DFT results

At the r2SCAN+rVV10 with HSE06 band edges level, a fluorite CaF₂(111)/monoclinic As₂Te₃(100) heterostructure shows a valence offset (film less substrate) of -4.71 eV and a conduction offset (film less substrate) of 4.12 eV.
At the r2SCAN+rVV10 with HSE06 band edges level, P42/m La2Pd2O5(110) on C2/c Ta2O5(100) shows a valence offset (film less substrate) of 1.42 eV and a conduction offset (film less substrate) of -0.41 eV.